HSE06 run on tetragonal Pt6MnY (space group P4/mmm), neutral interstitial H, 32-site supercell finished: density of states within about 0.4 eV of the Fermi level = 0.449 states/eV per atom, spin polarisation near the Fermi level = -1.47 %, net spin moment of the cell = 23.36 μB, largest spin moment on one atom = 4.378 μB
r²SCAN run on hexagonal Ag7Pd2 (space group P-62m) finished: density of states within about 0.4 eV of the Fermi level = 0.290 states/eV per atom
HSE06 run on orthorhombic RhMoP (space group Pnma) finished: density of states within about 0.4 eV of the Fermi level = 0.254 states/eV per atom
HSE06 run on cubic NiCaRb2F6 (space group Fm-3m) finished: theoretical widest gap near the Fermi level = 6.529 eV, theoretical gap between filled and empty levels = 6.529 eV, largest spin moment on one atom = 1.809 μB
r²SCAN run on orthorhombic HgNa2Br4 (space group Cmmm), neutral interstitial Hg, 28-site supercell finished: largest shift of a host atom = 0.129 Å
r²SCAN run on TiW2 (space group I4/mmm), (001) surface, 9.5 Å film finished: mean distance to the nearest neighbour = 2.639 Å, distance between the film's outermost nuclei = 7.441 Å, shortest distance between two atoms = 2.618 Å
HISS run on In2Al3N5 (space group C2), (100) surface, 10.9 Å film finished: theoretical band gap = 1.98 eV
PBEsol run on tetragonal BiCuSr (space group P4/nmm) finished: density of states within about 0.4 eV of the Fermi level = 0.182 states/eV per atom, shear modulus (Hill average) = 23.42 GPa, Young's modulus (Hill average) = 59.67 GPa, elastic constant C11 = 80.13 GPa, elastic constant C12 = 24.20 GPa, elastic constant C13 = 29.27 GPa